With r2SCAN+U, we obtain for Ba1 O16 V8 (space group P1̄) a density of 4.57 g/cm³ and an energy above competing phases of 5 meV/atom.
Calculations on Bi1 Cs1 Te3 Zn1 (space group Cmcm) with r2SCAN+rVV10 yield a density of 6.02 g/cm³, an energy above competing phases of 1 meV/atom and a cohesive energy of 2.77 eV/atom.
Calculations on Sb1 Tl1 (space group P6₃mc) with r²SCAN yield a density of 7.21 g/cm³, an energy above competing phases of 132 meV/atom, a cohesive energy of 2.21 eV/atom and a states at Fermi level of 0.05 per eV per atom.
Calculations on Ta3Mn2 (space group I4/mmm) with r²SCAN yield a density of 14.51 g/cm³, an energy above competing phases of 11 meV/atom, a cohesive energy of 6.16 eV/atom and a states at Fermi level of 0.28 per eV per atom.
As measured, RhO2 (P42/mnm) has a density of 7.2 g/cm³. With r²SCAN, we obtain for RhO2 (space group Pa-3) a density of 7.89 g/cm³, an energy above competing phases of 56 meV/atom, a cohesive energy of 4.61 eV/atom and a states at Fermi level of 0.33 per eV per atom.
With r2SCAN+U, we obtain for Cu6CoO8Cl (space group Fm-3m) a density of 5.53 g/cm³, an energy above competing phases of 0 meV/atom and a states at Fermi level of 0.17 per eV per atom.
With r2SCAN+rVV10, we obtain for Br1 Sc1 Se1 (space group Pmmn) a density of 4.23 g/cm³, an energy above competing phases of 2 meV/atom and a cohesive energy of 4.76 eV/atom.
Calculations on Be1 Cd1 Se2 (space group Pna2₁) with r2SCAN+rVV10 yield a density of 5.28 g/cm³, an energy above competing phases of 20 meV/atom and a cohesive energy of 3.47 eV/atom.
Calculations on Li1 N3 Si2 (space group Cmc2₁) with r²SCAN yield a density of 3.01 g/cm³, an energy above competing phases of -109 meV/atom and a cohesive energy of 5.53 eV/atom.
With r²SCAN, we obtain for In2 O1 Sc6 (space group Fm3̄m) a density of 4.73 g/cm³, an energy above competing phases of 23 meV/atom, a cohesive energy of 4.57 eV/atom and a states at Fermi level of 0.72 per eV per atom.
Calculations on Ag6 F12 In1 (space group R3̄) with r²SCAN yield a density of 5.83 g/cm³, an energy above competing phases of 9 meV/atom and a cohesive energy of 3.16 eV/atom.
Calculations on GdMgIn (space group P-62m) with r²SCAN yield a density of 6.33 g/cm³, an energy above competing phases of -57 meV/atom, a cohesive energy of 3.20 eV/atom and a states at Fermi level of 0.14 per eV per atom.
With r²SCAN, we obtain for B2 Mg1 Rh5 Sc2 (space group P4/mbm) a density of 8.06 g/cm³, an energy above competing phases of -44 meV/atom, a cohesive energy of 5.79 eV/atom and a states at Fermi level of 0.40 per eV per atom.
With r²SCAN, we obtain for Cu1 Ir2 (space group P3̄m1) a density of 18.38 g/cm³, an energy above competing phases of 63 meV/atom, a cohesive energy of 5.98 eV/atom and a states at Fermi level of 0.69 per eV per atom.
Calculations on F4 Ni1 Sn1 (space group C2/c) with r2SCAN+U yield a density of 5.39 g/cm³ and an energy above competing phases of 27 meV/atom.
With r2SCAN+rVV10, we obtain for C1 La1 O1 (space group C2/m) a density of 5.41 g/cm³, an energy above competing phases of 49 meV/atom and a cohesive energy of 7.08 eV/atom.
With r²SCAN, we obtain for ordered PbTe₀.₅S₀.₅ (space group R3̄m) a density of 7.81 g/cm³, an energy above competing phases of 24 meV/atom and a cohesive energy of 3.28 eV/atom.
With optB86b-vdW, we obtain for ZnSnSbP (space group Cc) a density of 5.20 g/cm³ and an energy above competing phases of 30 meV/atom.
Calculations on As3 Cu2 Gd2 O1 (space group P2₁/m) with r²SCAN yield a density of 7.93 g/cm³, an energy above competing phases of 1 meV/atom, a cohesive energy of 4.80 eV/atom and a states at Fermi level of 0.29 per eV per atom.
As measured, CdSnAs2 (I-42d) has a density of 5.72 g/cm³ (chalcopyrite). Calculations on chalcopyrite CdSnAs₂ with r²SCAN yield a density of 5.57 g/cm³, an energy above competing phases of -63 meV/atom and a cohesive energy of 2.72 eV/atom.
Calculations on LiBa4Bi3O11 (space group Amm2) with r2SCAN+rVV10 yield a density of 7.10 g/cm³, an energy above competing phases of 68 meV/atom, a cohesive energy of 4.68 eV/atom and a states at Fermi level of 0.01 per eV per atom.
Experimentally, CaMg(CO3)2 (R-3) has a density of 2.9 g/cm³ (dolomite, 298 K, approximate). With r2SCAN+rVV10, we obtain for dolomite (CaMg(CO₃)₂) a density of 2.91 g/cm³, an energy above competing phases of -2 meV/atom and a cohesive energy of 6.03 eV/atom.
Calculations on Ag2 Cd1 O4 (space group I4₁/amd) with r²SCAN yield a density of 6.47 g/cm³, an energy above competing phases of 117 meV/atom and a cohesive energy of 2.95 eV/atom.
With r²SCAN, we obtain for N1 Sn1 Ti2 Zr1 (space group Cmcm) a density of 6.60 g/cm³, an energy above competing phases of 66 meV/atom, a cohesive energy of 5.70 eV/atom and a states at Fermi level of 0.53 per eV per atom.
Calculations on As2 Cu3 K1 (space group C2/m) with r2SCAN+rVV10 yield a density of 5.89 g/cm³, an energy above competing phases of 27 meV/atom, a cohesive energy of 3.46 eV/atom and a states at Fermi level of 0.31 per eV per atom.
Calculations on Ag1 Bi2 Gd1 (space group P4/nmm) with r2SCAN+rVV10 yield a density of 10.80 g/cm³, an energy above competing phases of 8 meV/atom, a cohesive energy of 3.67 eV/atom and a states at Fermi level of 0.30 per eV per atom.
With r2SCAN+rVV10, we obtain for Hg2Zn2Te3S (space group C2) a density of 6.85 g/cm³, an energy above competing phases of 72 meV/atom and a cohesive energy of 2.32 eV/atom.
As measured, FeCo (Pm-3m) has a density of 8.2 g/cm³ (wairauite). Calculations on B2 FeCo (space group Pm-3m) with revTPSS yield a density of 8.63 g/cm³ and a states at Fermi level of 0.62 per eV per atom.
Calculations on Al5 Li5 Sr2 (space group Pmmm) with r2SCAN+rVV10 yield a density of 2.17 g/cm³, an energy above competing phases of 95 meV/atom, a cohesive energy of 2.67 eV/atom and a states at Fermi level of 0.35 per eV per atom.
With optB86b-vdW, we obtain for HgAsP (space group P3m1) a density of 6.71 g/cm³ and an energy above competing phases of 59 meV/atom.
With r²SCAN, we obtain for Cu1 V1 (space group P2₁/m) a density of 7.52 g/cm³, an energy above competing phases of 59 meV/atom, a cohesive energy of 4.22 eV/atom and a states at Fermi level of 0.51 per eV per atom.
Calculations on Sc4As3Te (space group Cmmm) with r2SCAN+rVV10 yield a density of 5.15 g/cm³, an energy above competing phases of 36 meV/atom, a cohesive energy of 5.13 eV/atom and a states at Fermi level of 0.26 per eV per atom.